Computed values

Q: What does r²SCAN on HSE06 geometries give for antisite nitrogen on the gallium sublattice (N_Ga) in α-GaN (charge +3, spin 1/2, about Cs symmetry, nucleus: Ga with 4 N at 1.92 to 1.95 Å, 1.92 Å from the atom with the most spin, mean of 2 alike) (remark: the isotropic part lacks core polarization; in a test radical the isotropic part was over 25% off the all-electron value)?
A: The isotropic ⁶⁹Ga hyperfine coupling a is -115 MHz and the axial ⁶⁹Ga hyperfine coupling b (A∥ = a + 2b) is -0.84 MHz.